amorphous oxide with a metal composition of In:Ga:Zn = 1:2:1, In atom (bonded to 6 O at 2.10 to 2.46 Å), quenched, defect-free, sample ID 4 | LAK on r2SCAN geometries (remark: such values missed their lab check, which had only other elements; a learned potential made the glass) | quadrupole coupling C_Q of ¹¹⁵In -216 MHz
the gas-phase dissociation Fe(CO)4(CNMe)⁻ (in loosely held pieces) → Fe(CO)4⁻ + CNMe, CNMe: methyl isocyanide | ωB97M-V//ωB97X-D3(BJ) (remark: not checked against measurements; the double hybrid and the other functionals disagree) | dissociation energy at 0 K 0.42 eV
clean Cu(111), tetrakis(tert-butoxo)hafnium adsorbed on a full inhibitor layer of acetylacetone (enol) (bound by Hacac → C5H7O2* + ½ H2; 2.7 per nm²), less one molecule per cell,, supercell area of 1.48 nm² | r2SCAN+rVV10 (remark: the inhibitors move aside, over an unknown barrier) | shortest distance from the molecule's Hf to an inhibitor's H 3.20 Å | height of the precursor's Hf above the undisturbed layer's top heavy atom 3.2 Å | net Bader charge of the adsorbed molecule -0.04 e
amorphous GaZnO_x (Ga/Zn = 5/1), Ga atom (neighbours O at 1.88, 1.89, 1.89 and 1.89 Å; nearest metal Ga at 2.99 Å; 1.97 Å from the defect) at an O vacancy (charge +1; the missing O was bonded to 3 Ga; nearest metals Ga at 1.8 Å, Ga at 2.0 Å, Ga at 2.3 Å, Ga at 3.2 Å and Ga at 3.7 Å) | HSE06 on r2SCAN geometries (remark: not checked against measurements; a learned potential made the glass; this method's Ga and In couplings were 30 to 70% too small in two measured radicals; the isotropic part lacks core polarization; this form is never the stable one in HSE06) | isotropic ⁶⁹Ga hyperfine coupling 243 MHz | principal ⁶⁹Ga hyperfine value (smallest in size) 230 MHz | principal ⁶⁹Ga hyperfine value (middle in size) 232 MHz | principal ⁶⁹Ga hyperfine value (largest in size) 267 MHz
V_O defect in amorphous In-Ga-Zn oxide, In/Ga/Zn = 4/2/3 | DD-PBE0 (remark: a learned potential made the glass; may be too deep; leaves out levels buried in the valence band; some of its traps are shallow in r2SCAN, and may ionise in a larger cell) | standard deviation over sites of the filled Kohn-Sham defect level (charge 0) 0.42 eV
the reaction Ti(C6H6)* → Ti* + C6H6* on Si-terminated C54-TiSi2(111) | harmonic transition-state theory on r2SCAN+rVV10//rev-vdW-DF2 (remark: the same calculation in rev-vdW-DF2 missed its lab check on barriers; only an estimate, as no saddle converged) | log10 of the forward rate constant in s⁻¹ (200 °C) -2.9 | log10 of the forward rate constant in s⁻¹ (300 °C) -0.1 | log10 of the forward rate constant in s⁻¹ (400 °C) 2.0 | log10 of the backward rate constant in s⁻¹ (300 °C, per site at unit coverages) 11.7
gaseous SiCl(NH2), name: amidochlorosilicon | ωB97M-V without VV10//ωB97X-D3(BJ) | dipole moment 2.60 D
SiO2 on Si(110), Si atom (bonded to 1 O at 1.87 Å and 3 Si at 2.34 to 2.38 Å; 2.5 Å from the defect's centre; 0.8 Å into the Si from the interface) at interstitial H (charge +1; 1.2 Å into the amorphous SiO2 from the interface) in a stack | PBEsol ΔSCF on HSE06 geometries (remark: atoms' shifts narrowly missed their lab check; one small model of the interface; the frozen core made Si's shifts 12% too large in test molecules) | core-level Si 2p binding-energy shift (relative to the same atom without the defect) 0.68 eV | initial-state part of the Si 2p shift (relative to the same atom without the defect) 0.92 eV | final-state (screening) part of the Si 2p shift (relative to the same atom without the defect) -0.24 eV
Si4O5N2 (amorphous), one CH4 molecule, at one supercell's bottleneck, ringed by 8 Si, 3 N and 5 O atoms and centred 1.9 Å from the nearest atom of the empty host, with a closest H–O contact of 2.10 Å | r2SCAN on r2SCAN+rVV10 geometries (remark: not checked against measurements; a learned potential made the glass) | barrier to permeation (highest point of the easiest path through the glass, relative to the free gas) 1.93 eV | barrier to diffusion (highest point of the easiest path through the glass, relative to the lowest site) 1.71 eV
HfZrO4 (space group Pc), Al on Zr's site next to N on O's site, an ordered alloy, in its lowest form at each charge | DD-r2SCAN (remark: the supercell may bias an open shell's anisotropy; not checked against measurements) | slope of the formation energy with tensile biaxial strain in the (001) plane (charge +3, Fermi level at the valence band top) -62 meV/% | slope of the formation energy with tensile strain under uniaxial stress along [100] (charge +3, Fermi level at the valence band top) -59 meV/%
wurtzite ZnO (space group P63mc), vacancy of O, in its lowest form at each charge | DD-r2SCAN (remark: not checked against measurements) | relaxation volume (charge 0) -8.4 Å³ | slope of the formation energy with tensile biaxial strain in the (001) plane (charge 0) 88 meV/% | slope of the formation energy with tensile strain under uniaxial stress along [100] (charge 0) 24 meV/%
sapphire (Al2O3), Mo interstitial defect | r2SCAN (remark: the spin is unsure; a lower state may be missing) | unpaired electrons (charge +6) 0.0 | unpaired electrons (charge +2) 2 | unpaired electrons (charge +1) 1 | unpaired electrons (charge 0) 0.0 | unpaired electrons (charge -4) 0.0 | local moment on the Mo atom (charge +2, in its PAW sphere) 1.67 μB
amorphous oxide with a metal composition of In:Ga:Zn = 1:1:2, Zn atom (bonded to 3 O; 3.46 Å from the defect) at an O vacancy holding two H (charge +2; as one H on metal and a hydroxyl; the missing O was bonded to 1 In, 1 Ga and 2 Zn; nearest metals In at 2.0 Å, Zn at 2.2 Å, Zn at 2.4 Å, Ga at 2.6 Å and Zn at 3.5 Å) | r2SCAN (remark: not checked against measurements; a learned potential made the glass; includes a lasting rearrangement of the glass; without the cell's charged background, about 0.2 eV higher per unit of positive charge; with the core hole its sign may differ) | initial-state Zn 1s binding-energy shift (relative to its element's mean in the defect-free film) 0.50 eV | initial-state Zn 1s binding-energy shift (relative to the same atom without the defect) -0.36 eV
P21/c-Hf0.5Zr0.5O2, in-plane lattice fixed to the polar phase's (011) plane at -3% biaxial strain, most stable orientation of this phase, one Hf16Zr16O64 special quasirandom structure | PBEsol (remark: not checked against measurements) | shortest edge of the pseudocubic cell 5.085 Å | middle edge of the pseudocubic cell 5.152 Å | longest edge of the pseudocubic cell 5.379 Å
heavily B-doped 4H-SiC (P6_3mc) with 2.08% substitution on the C sublattice (1.0×10²¹ cm⁻³), neutral dopant in a periodic supercell, quasi-cubic site with 4 Si neighbors, undoped r2SCAN lattice parameters, 3m site symmetry, without SOC | r2SCAN (remark: the same calculation in HSE06 missed its lab check; another form is close in energy, and other methods may prefer it) | optical effective mass (undoped host with as many holes in rigid bands) 1.08 m_e | unscreened plasma energy (undoped host with as many holes in rigid bands) 1.13 eV
anatase TiO2 with 1 Al for Ti and 1 Ta for Ti in 8 formula units, lowest arrangement found, stress-free, space group P-42m, the ideal anatase cell's axes a ≤ b, single domain at 0 K and fixed strain | LDA (remark: the same calculation in r2SCAN+rVV10 missed its lab check) | permittivity between fields of ±1 MV/cm (along b) 40.4 | polarization induced by 1 MV/cm (along b) 3.49 μC/cm² | energy density stored at 1 MV/cm (along b) 1.74 J/cm³
Be-doped polar orthorhombic Hf0.5Zr0.5O2 (Pca2₁) with Be on 9.38% of cation sites and charge-compensating vacancies on 4.69% of O sites, no applied stress, random alloy modelled by one Zr15Hf14Be3O61 SQS, single-domain, axis convention: 1 the longest axis, 3 parallel to P on the fluorite-referenced branch | HSE06 (remark: not checked against measurements) | elastic constant C11 317 GPa | elastic constant C22 338 GPa | elastic constant C33 354 GPa | elastic constant C23 119 GPa | elastic constant C13 108 GPa | elastic constant C12 126 GPa
reaction Al(EtCp)I2* → Al(EtCp)I* + I* on Al/Co-terminated CoAl(110) | harmonic transition-state theory on RPBE//rev-vdW-DF2 (remark: a bond is so stretched that an adsorbate may be little more than its pieces; the barrier may be far too high, as the path may not begin at the reactant's lowest pose) | log10 of the forward rate constant in s⁻¹ (200 °C) 3.1 | log10 of the forward rate constant in s⁻¹ (300 °C) 4.7 | log10 of the forward rate constant in s⁻¹ (400 °C) 5.8
free-standing ZrO2 slab (parent phase: monoclinic P21/c, orientation: (001), cation layers: 6), uncapped, lattice free to relax in plane, pre-relaxation areas | r2SCAN+rVV10 (remark: not checked against measurements; the film left that phase as it relaxed, and what it became depends on the search) | mean bond length in cation layer 1 (counted from the surface, mean of both faces) 2.075 Å | mean bond length in cation layer 2 (counted from the surface, mean of both faces) 2.120 Å | mean bond length in cation layer 3 (counted from the surface, mean of both faces) 2.130 Å
clean Ru(0001), band of the C-H stretch of CH3 bonded to Ru and Si (the 3rd highest in wavenumber of 3 such; one mode per cell) at the reacting site before the step Cl* + SiMe3* → SiMe3Cl (earlier: SiMe3Cl dissociates at its bond to Cl), simulation cell of 1.0 nm² | r2SCAN+rVV10 | mean length of the stretching bonds 1.129 Å | Cartesian force constant between the bond's two atoms (along the bond) 20.6 eV/Å²
an isolated pair of neutral Si atoms, lowest electronic state found, relative to the separate atoms | scalar-relativistic PBE0 (remark: not checked against measurements) | interaction energy (0.125 Å apart) 10026.5 eV | interaction energy (0.15 Å apart) 7375.5 eV | interaction energy (0.2 Å apart) 4318.3 eV | interaction energy (0.25 Å apart) 2713.3 eV | interaction energy (0.3 Å apart) 1812.8 eV | interaction energy (0.35 Å apart) 1281.9 eV
amorphous InGaZnO4 quenched at 270 K/ps, O atom (neighbours Zn at 1.88 Å (which has 4 O), Zn at 1.99 Å (5 O), In at 2.09 Å (6 O), In at 2.21 Å (6 O); 2.34 Å from the defect) at interstitial H (charge 0; as H on metal; nearest metals Zn at 1.8 Å, Ga at 2.0 Å, Zn at 2.7 Å, In at 3.1 Å and Ga at 3.1 Å) | HSE06 on r2SCAN geometries (remark: a learned potential made the glass; the structure isn't a minimum in HSE06; this form is never the stable one in HSE06) | isotropic ¹⁷O hyperfine coupling -30.2 MHz | principal ¹⁷O hyperfine value (smallest in size) -12.6 MHz | principal ¹⁷O hyperfine value (middle in size) -12.8 MHz | principal ¹⁷O hyperfine value (largest in size) -65.2 MHz
isolated neutral F–Rb atom pair, lowest state found, referenced to the free atoms | scalar-relativistic Hartree-Fock (remark: not checked against measurements) | interaction energy (0.15 Å apart) 11008.0 eV | interaction energy (0.2 Å apart) 6436.2 eV | interaction energy (0.25 Å apart) 4108.5 eV | interaction energy (0.3 Å apart) 2705.7 eV | interaction energy (0.35 Å apart) 1843.4 eV | interaction energy (0.4 Å apart) 1297.7 eV
clean Ir(111), O atom (bonded to H and C, and to Ir of the surface) of intact adsorbed EtOH, at a coverage of 0.98/nm² | r2SCAN ΔSCF on r2SCAN+rVV10 geometries | core-level O 1s binding energy (from the Fermi level, calibrated to one measured line) 532.65 eV
gas-phase dissociation FeCpEt(CO)⁻ (rearranged) → FeCp(CO) + C2H5⁻ | ωB97M-V//ωB97X-D3(BJ) (remark: not checked against measurements; the double hybrid and the other functionals disagree) | dissociation energy at 0 K 2.91 eV
adsorbed O atom (O_ad) on free-standing monolayer 1T-ZrS2 | r2SCAN+rVV10+SOC (remark: the same atoms are lower as another defect; such values missed their lab check) | transition level above valence band (+1/0) -0.06 eV | transition level below conduction band (+1/0) 1.55 eV | transition level relative to the vacuum level (+1/0) -6.82 eV | transition level above valence band (0/-2) 1.67 eV | transition level below conduction band (0/-2) -0.17 eV | transition level relative to the vacuum level (0/-2) -5.09 eV
Y–Ce co-doped polar o-phase HfO2 (Pca2_1) with Y on 12.5% and Ce on 6.25% of cation sites, compensated by vacancies on 3.12% of O sites, no applied stress, random alloy modelled by one Hf26Y4Ce2O62 SQS, single-domain, axis convention: 1 the longest axis, 3 parallel to P on the fluorite-referenced branch | r2SCAN+rVV10 (remark: not checked against measurements; the polar phase is strongly distorted) | piezoelectric constant d33 -0.9 pm/V | piezoelectric constant d31 1.0 pm/V | piezoelectric constant d32 -1.7 pm/V | piezoelectric constant d15 3.5 pm/V | piezoelectric constant d24 7.8 pm/V | piezoelectric constant d33,f of a clamped film (along c) -1.24 pm/V
RuAl (space group Pm-3m), unsupported (110) film with a thickness of 1.05 nm, made, 5 ML thick | r2SCAN (remark: magnetic here, unlike the bulk, perhaps spuriously; functionals differ widely on its moments) | density of states at the Fermi level 0.872 states/(eV atom)
LuB2C2 (space group P4/mbm), crystal structure from r2SCAN | r2SCAN+SOC | ballistic conductance per area (across the (001) plane) 0.533 ×10¹⁵ S/m² | ballistic conductance per area (across the (100) plane) 0.484 ×10¹⁵ S/m² | ballistic conductance per area (across the (110) plane) 0.490 ×10¹⁵ S/m² | ballistic conductance per area (across the (101) plane) 0.492 ×10¹⁵ S/m² | ballistic conductance per area (across the (111) plane) 0.490 ×10¹⁵ S/m²
(2×1)-reconstructed Si0.5Ge0.5(100) surface with every dimer atom capped by a single H, recoil ejection of H from the surface, topmost H, bonded to 1 surface Ge atom, initial velocity along the outward normal, 1.22 nm² supercell, T = 0 K | r2SCAN+rVV10 on r2SCAN geometries (remark: not checked against measurements) | frozen-atom removal energy (to take neutral H far away with every atom frozen) 3.18 eV
isolated neutral Ag–Lu atom pair, lowest state found, referenced to the free atoms | scalar-relativistic CCSD(T) (remark: not checked against measurements) | interaction energy (0.45 Å apart) 5219.9 eV | interaction energy (0.9 Å apart) 381.1 eV | interaction energy (1 Å apart) 231.7 eV | interaction energy (1.1 Å apart) 144.7 eV | interaction energy (1.2 Å apart) 92.04 eV | interaction energy (1.3 Å apart) 59.19 eV
gas-phase reaction Cu(hfac)(cod) → Cu(cod) + hfac, cod: 1,5-cyclooctadiene, hfac: hexafluoroacetylacetonate | PBE0-D3(BJ) (remark: not checked against measurements) | reaction enthalpy at 298 K 490.0 kJ/mol | reaction entropy at 298 K and 1 bar 229 J/(mol K)